Simulation summary

DFT-PBE gives a substitutional fluorine impurity at the nitrogen site (FN) (next to 6 Ti) in Ti$_{3}$HfCN$_{3}$ (P4/mmm, no. 123) (1 of 12 replaced) a ΔE$_{sub}$ of -1.55 eV.
optB86b-vdW gives a (010) slab of platinum digermanide (Pnnm, no. 58) (9.3 Å thick film) (remark: doubtful: it includes the strain energy of another functional's geometry) a surface energy per unit area of 1.42 J m-2.